Q: What does r²SCAN-L give for a (001) slab of Ra2GeO4 (I4/mmm, no. 139) (6.7 Å slab)?
A: The valence band maximum below the vacuum level is 2.59 eV.

Task: estimate the GGA-PBEsol result for a (111) slab of Cs2PoI6 (Fm-3m, no. 225) (20.3 Å slab).
Answer: valence band maximum below the vacuum level 5.72 eV

Q: What does rVV10 give for an atomically thin sheet of WMoS3Se (C2/m, no. 12) (thickness of 3 layers) (remark: doubtful)?
A: The valence band maximum below the vacuum level is 5.07 eV.

Task: estimate the MS-PBEl result for a (001) slab of KAlS2 (C2/c, no. 15) (10.1 Å slab).
Answer: valence band maximum below the vacuum level 5.69 eV

Task: estimate the HISS result for the (100) surface of Cs2MoOBr5 (I4mm) (7.5 Å film).
Answer: valence band maximum below the vacuum level 7.45 eV

Q: What does GGA-PBEsol give for a (001) slab of Gd2S3-type Y2O3 (12.8 Å slab)?
A: The valence band maximum below the vacuum level is 4.04 eV.

Task: estimate the vdW-DF-C09 result for a (001) slab of Cs2Po5 (C2/m, no. 12) (5.3 Å slab).
Answer: valence band maximum below the vacuum level 2.99 eV

Task: estimate the HSE result for a (10-10) slab of MgPb3S4 (R-3m, no. 166) (3.5 Å slab).
Answer: valence band maximum below the vacuum level 4.85 eV

Task: estimate the optPBE-vdW result for a (010) slab of Ag2ZnIn2S5 (Cm, no. 8) (4.0 Å slab).
Answer: valence band maximum below the vacuum level 5.66 eV

Q: What does GGA-PBEsol give for a (11-20) slab of Ga2Al2BAs5 (R3m, no. 160) (7.8 Å slab)?
A: The valence band maximum below the vacuum level is 5.14 eV.

Task: estimate the LDA result for a (001) slab of CaGeO3 (C2/c, no. 15) (8.0 Å slab).
Answer: valence band maximum below the vacuum level 6.01 eV

Q: What does HSE give for the (001) surface of NaVF4 (P21/c) (11.0 Å film)?
A: The valence band maximum below the vacuum level is 6.42 eV.

Task: estimate the HSE result for the (010) surface of Ag2SnSe3 (Imm2) (12.6 Å film).
Answer: valence band maximum below the vacuum level 5.44 eV

Task: estimate the GGA-PBEsol result for a (11-20) slab of HgIn4P4S (R3m, no. 160) (8.3 Å slab).
Answer: valence band maximum below the vacuum level 5.38 eV

Q: What does HISS give for a (110) slab of InNbO4 (C2/m, no. 12) (11.1 Å slab)?
A: The valence band maximum below the vacuum level is 8.65 eV.

Task: estimate the rev-vdW-DF2 result for a sheet of HfZrS6 (remark: doubtful).
Answer: valence band maximum below the vacuum level 6.10 eV

Q: What does LDA+U give for a (001) slab of CoI2O6 (P21, no. 4) (9.3 Å slab)?
A: The valence band maximum below the vacuum level is 5.66 eV.

Task: estimate the r²SCAN+D3(BJ) result for a (10-10) slab of Li3LaAs2 (P-3m1, no. 164) (14.9 Å slab).
Answer: valence band maximum below the vacuum level 4.06 eV

Task: estimate the vdW-DF-cx result for the (100) surface of Rb2MgCl2Br2 (I4/mmm) (12.5 Å film).
Answer: valence band maximum below the vacuum level 5.35 eV

Task: estimate the GGA-PBEsol result for a (110) slab of ordered Sr0.75Ca0.25S (P4/mmm, no. 123) (5.9 Å slab).
Answer: valence band maximum below the vacuum level 4.61 eV

Task: estimate the LDA result for an atomically thin sheet of WO2Cl2 (Cc, no. 9) (1-layer slab).
Answer: valence band maximum below the vacuum level 7.89 eV

Q: What does HSE give for a (100) slab of ordered AlP0.4Sb0.6 (Imm2, no. 44) (8.3 Å slab)?
A: The valence band maximum below the vacuum level is 5.62 eV.

Task: estimate the HISS result for the (311) surface of CaF2 (Fm-3m) (6.5 Å film).
Answer: valence band maximum below the vacuum level 10.50 eV
Measurements on CaF2 (Fm-3m) find an ionisation energy of 11.96 eV (printed as work function, Fermi energy plus half the gap).

Q: What does LAK give for a (11-20) slab of AlBN2 (R3m, no. 160) (5.7 Å slab)?
A: The valence band maximum below the vacuum level is 5.54 eV.

Q: What does rev-vdW-DF2 give for an atomically thin sheet of HgSe (Pnma, no. 62) (1-layer slab)?
A: The valence band maximum below the vacuum level is 5.21 eV.
Experimentally, HgSe (F-43m) has an ionisation energy of 5.8 eV (photoelectric threshold).

Q: What does r²SCAN give for a sheet of Bi4Sb2S2Te7 (remark: doubtful)?
A: The valence band maximum below the vacuum level is 5.60 eV.

Task: estimate the r²SCAN+D3(BJ) result for an atomically thin sheet of WMo4S5Se5 (Cm, no. 8) (1-layer slab) (remark: doubtful).
Answer: valence band maximum below the vacuum level 5.82 eV

Task: estimate the HSE03 result for a (010) slab of Fr2Na3I5 (C2/m, no. 12) (9.9 Å slab).
Answer: valence band maximum below the vacuum level 5.62 eV

Q: What does rVV10 give for a sheet of TiSnSe4 (P2/c) (2 layers)?
A: The valence band maximum below the vacuum level is 5.89 eV.

Q: What does MS0 give for the (100) surface of PdAgO2 (C2/m) (5.7 Å film)?
A: The valence band maximum below the vacuum level is 4.38 eV.

Q: What does r²SCAN give for an atomically thin sheet of Sr2CaI6?
A: The valence band maximum below the vacuum level is 7.18 eV.

Q: What does HSE06+D3 give for an atomically thin sheet of ZrTeS4 (C2/m, no. 12) (thickness of 3 layers)?
A: The valence band maximum below the vacuum level is 6.20 eV.